{"formula": "amorphous In-Zn-O with In:Zn = 1:3", "case": "O atom (bonded to 4 Zn; 3.21 Å from the defect) at interstitial H (charge +1; as a hydroxyl; nearest metals Zn at 2.1 Å, Zn at 2.4 Å, In at 2.6 Å, In at 2.7 Å and Zn at 2.7 Å)", "xc": "r2SCAN", "remark": "such values missed their lab check; a learned potential made the glass; includes a lasting rearrangement of the glass", "electric quadrupole coupling constant C_Q of the O-17 nucleus [MHz]": 4.10, "asymmetry parameter of the nuclear quadrupole interaction": 0.47}
{"formula": "amorphous 1:1:2 indium-gallium-zinc oxide", "case": "O atom (bonded to 1 In, 1 Ga and 2 Zn at 1.90 to 2.25 Å), quenched sample no. 4, free of defects", "xc": "HSE06 on r²SCAN geometries", "remark": "such values missed their lab check; a learned potential made the glass", "electric quadrupole coupling constant C_Q of the O-17 nucleus [MHz]": 3.28}
{"formula": "amorphous In-Ga-Zn oxide (In:Ga:Zn = 4:2:3)", "case": "O atom (bonded to 2 Ga and 2 Zn at 1.83 to 2.42 Å), defect-free, quenched sample 2", "xc": "LAK on r²SCAN geometries", "remark": "such values missed their lab check; a learned potential made the glass", "electric quadrupole coupling constant C_Q of the O-17 nucleus [MHz]": 2.01}
{"formula": "amorphous 5:1:3 indium-gallium-zinc oxide", "case": "O atom (bonded to 2 In and 2 Zn; 3.83 Å from the defect) at interstitial H (charge +1; as a hydroxyl; nearest metals Zn at 2.3 Å, In at 2.6 Å, In at 2.7 Å, In at 2.8 Å and In at 2.9 Å)", "xc": "r2SCAN", "remark": "such values missed their lab check; a learned potential made the glass", "electric quadrupole coupling constant C_Q of the O-17 nucleus [MHz]": 2.86, "asymmetry parameter of the nuclear quadrupole interaction": 0.87}
{"formula": "amorphous In-Ga-Zn oxide (In:Ga:Zn = 2:1:1)", "case": "O atom (bonded to 1 In, 1 Ga and 1 Zn; 2.60 Å from the defect) at interstitial H (charge +1; as a hydroxyl; nearest metals Ga at 2.4 Å, In at 2.7 Å, In at 2.8 Å, Ga at 2.9 Å and Zn at 3.0 Å)", "xc": "r2SCAN", "remark": "such values missed their lab check; a learned potential made the glass", "electric quadrupole coupling constant C_Q of the O-17 nucleus [MHz]": 5.72, "asymmetry parameter of the nuclear quadrupole interaction": 0.60}
{"formula": "amorphous 1:3:2 indium-gallium-zinc oxide", "case": "O atom (bonded to 1 In, 1 Ga and 2 Zn; 2.93 Å from the defect) at interstitial H (charge -1; as a hydroxyl; nearest metals Zn at 2.4 Å, In at 2.7 Å, Ga at 2.7 Å, Zn at 2.7 Å and In at 2.8 Å)", "xc": "r2SCAN", "remark": "such values missed their lab check; a learned potential made the glass; metals trap two of the electrons, and in HSE06 such forms are almost never as stable as charge +1; includes a lasting rearrangement of the glass", "electric quadrupole coupling constant C_Q of the O-17 nucleus [MHz]": 2.90, "asymmetry parameter of the nuclear quadrupole interaction": 0.77}
{"formula": "amorphous 2:3:1 indium-gallium-zinc oxide", "case": "O atom (bonded to 2 In and 1 Ga; 3.00 Å from the defect) at interstitial H (charge +1; as a hydroxyl; nearest metals Ga at 2.4 Å, Zn at 2.8 Å, In at 2.8 Å, In at 3.4 Å and In at 3.5 Å)", "xc": "r2SCAN", "remark": "such values missed their lab check; a learned potential made the glass", "electric quadrupole coupling constant C_Q of the O-17 nucleus [MHz]": -3.95, "asymmetry parameter of the nuclear quadrupole interaction": 0.83}
{"formula": "amorphous Ga2O3", "case": "O atom (bonded to 3 Ga; 2.37 Å from the defect) at an O vacancy (charge +2; the missing O was bonded to 3 Ga; nearest metals Ga at 2.0 Å, Ga at 2.1 Å, Ga at 2.7 Å, Ga at 3.0 Å and Ga at 3.0 Å)", "xc": "LAK on r²SCAN geometries", "remark": "such values missed their lab check; a learned potential made the glass", "electric quadrupole coupling constant C_Q of the O-17 nucleus [MHz]": 5.30}
{"formula": "amorphous Ga-Zn-O with Ga:Zn = 1:1", "case": "O atom (bonded to 4 Zn at 1.92 to 2.04 Å), quenched sample no. 2, free of defects", "xc": "r²SCAN with semicore states", "remark": "such values missed their lab check; a learned potential made the glass", "electric quadrupole coupling constant C_Q of the O-17 nucleus [MHz]": 3.07}
{"formula": "reduced-density amorphous InGaZnO4 (ρ = 5.24 g cm⁻³)", "case": "O atom (bonded to 1 In, 1 Ga and 1 Zn; 3.26 Å from the defect) at an O vacancy holding one H (charge +1; as H on metal; the missing O was bonded to 1 Ga and 2 Zn; nearest metals Ga at 1.9 Å, Zn at 2.1 Å, Zn at 2.2 Å, Zn at 3.0 Å and Ga at 3.0 Å)", "xc": "LAK on r²SCAN geometries", "remark": "such values missed their lab check; a learned potential made the glass; includes a lasting rearrangement of the glass", "electric quadrupole coupling constant C_Q of the O-17 nucleus [MHz]": 3.78}
{"formula": "amorphous In-Ga-O with In:Ga = 1:1", "case": "O atom (bonded to 1 In and 2 Ga; to 2 In and 2 Ga without the defect; 2.76 Å from the defect) at an O vacancy holding one H (charge -1; as H on metal; the missing O was bonded to 2 In and 1 Ga; nearest metals Ga at 1.7 Å, In at 2.3 Å, In at 2.4 Å, Ga at 3.1 Å and In at 3.2 Å)", "xc": "HSE06 on r²SCAN geometries", "remark": "such values missed their lab check; a learned potential made the glass; metals trap two of the electrons, and in HSE06 such forms are almost never as stable as charge +1", "electric quadrupole coupling constant C_Q of the O-17 nucleus [MHz]": 5.29}
{"formula": "amorphous 1:3:6 indium-gallium-zinc oxide", "case": "O atom (bonded to 2 Ga and 2 Zn; 3.23 Å from the defect) at interstitial H (charge +1; as a hydroxyl; nearest metals Zn at 2.4 Å, Zn at 2.5 Å, Zn at 2.7 Å, Ga at 2.9 Å and In at 2.9 Å)", "xc": "r2SCAN", "remark": "such values missed their lab check; a learned potential made the glass", "electric quadrupole coupling constant C_Q of the O-17 nucleus [MHz]": 2.68, "asymmetry parameter of the nuclear quadrupole interaction": 0.57}
{"formula": "amorphous In-Ga oxide (In:Ga = 1:2)", "case": "O atom (bonded to 2 In and 2 Ga; 3.59 Å from the defect) at an O vacancy (charge +2; the missing O was bonded to 1 In and 2 Ga; nearest metals Ga at 2.1 Å, In at 2.1 Å, Ga at 2.2 Å, Ga at 2.6 Å and Ga at 3.4 Å)", "xc": "LAK on r²SCAN geometries", "remark": "such values missed their lab check; a learned potential made the glass; includes a lasting rearrangement of the glass", "electric quadrupole coupling constant C_Q of the O-17 nucleus [MHz]": 3.34}
{"formula": "amorphous In-Ga oxide (In:Ga = 1:5)", "case": "O atom (bonded to 2 In and 1 Ga; 3.25 Å from the defect) at interstitial H (charge +1; as a hydroxyl; nearest metals Ga at 2.4 Å, Ga at 2.6 Å, In at 2.7 Å, Ga at 2.9 Å and Ga at 3.6 Å)", "xc": "HSE06 on r²SCAN geometries", "remark": "such values missed their lab check; a learned potential made the glass", "electric quadrupole coupling constant C_Q of the O-17 nucleus [MHz]": 5.89}
{"formula": "amorphous 2:1:2 indium-gallium-zinc oxide", "case": "O atom (bonded to 2 In and 1 Zn; 3.43 Å from the defect) at an O vacancy (charge +2; the missing O was bonded to 3 In; nearest metals In at 2.2 Å, In at 2.9 Å, In at 3.0 Å, Zn at 3.1 Å and Ga at 3.6 Å)", "xc": "LAK on r²SCAN geometries", "remark": "such values missed their lab check; a learned potential made the glass", "electric quadrupole coupling constant C_Q of the O-17 nucleus [MHz]": 4.83}
{"formula": "amorphous 2:2:1 indium-gallium-zinc oxide", "case": "O atom (bonded to 2 In and 2 Ga; 3.13 Å from the defect) at interstitial H (charge -1; as H on metal; nearest metals In at 1.8 Å, In at 2.1 Å, Ga at 3.3 Å, Zn at 3.4 Å and In at 3.6 Å)", "xc": "HSE06 on r²SCAN geometries", "remark": "such values missed their lab check; a learned potential made the glass; usually not the lowest form at this charge", "electric quadrupole coupling constant C_Q of the O-17 nucleus [MHz]": -3.20}